Calculated properties

With r²SCAN+rVV10, we obtain for the etch step (*Si)2(*SiH)SiH + HCl(g) → (*Si)2SiHCl + *SiH2 (HCl breaking the Si-Si dimer bond; doped with P; P in place of a subsurface Si, two bonds from the site) on H-Si(100) surface (2×1, 1 H on each dimer atom) (1.18 nm² surface cell) (remark: a state is metallic, and so sensitive to the k-mesh; for very heavy doping, and the dopant's effect is uncertain by about 0.1 eV) a zero-point term in the energy of reaction, referenced to the separated reactants of 0.07 eV.
With r²SCAN+rVV10, we obtain for the reaction SiH2CH3* + H* → SiH2* + CH4(g) (elimination from an adsorbed fragment; the group's CH3 leaves with the other site's H) at the two atoms of one dimer (Ge-SiH2CH3 and Ge-H) on otherwise hydrogen-terminated Si(001) 2x1 surface (2.36 nm² surface cell) (remark: the path's product lies well above the lowest) a ZPE correction to the reaction energy, with separated products as the final state of 0.00 eV.